Calculated properties

r2SCAN meta-GGA run on tetragonal HfBiSb (space group P4/nmm, No. 129), 1 + 1 superlattice finished: density of states within about 0.4 eV of the Fermi level = 0.312 states/eV per atom, shear modulus (Hill average) = 32.08 GPa, Young's modulus (Hill average) = 85.34 GPa, elastic constant C11 = 125.8 GPa, elastic constant C13 = 46.04 GPa, elastic constant C33 = 147.9 GPa